Simulation summary

Compound; System; Functional; Remark; Result
amorphous oxide of In and Zn in the atomic ratio 1:1; "O atom (neighbours In at 2.04 Å (which has 5 O), In at 2.12 Å (5 O), In at 2.27 Å (6 O); 3.03 Å from the defect) at an O vacancy (charge +2; the missing O was bonded to 4 In; nearest metals In at 2.6 Å, In at 2.7 Å, In at 2.7 Å, In at 2.8 Å and Zn at 3.4 Å)"; LAK ΔSCF on r2SCAN geometries; "not checked against measurements; a learned potential made the glass; includes a lasting rearrangement of the glass; without the cell's charged background, about 0.2 eV higher per unit of positive charge"; core-level O 1s binding-energy shift (relative to its element's mean in the defect-free film) 0.25 eV
bare hexagonal La2O3(0001); "surface O atom (bonded to 3 La, and to Si of the adsorbate; 0.4 Å above the adsorbate-free surface's top heavy atom) beside reacted SiMe3Cl (split into C3H9Si (on O) and Cl (on La)), coverage 0.83 per nm²"; r2SCAN ΔSCF on r2SCAN+rVV10 geometries; "its lab check passed, but had no case like this; the substrate's O line converged slowly; other products may be lower; a little less sure, as it converged slowly"; "core-level O 1s binding-energy shift (relative to the substrate's own line) 2.09 eV; final-state (screening) part of the O 1s shift (relative to the substrate's own line) 0.85 eV"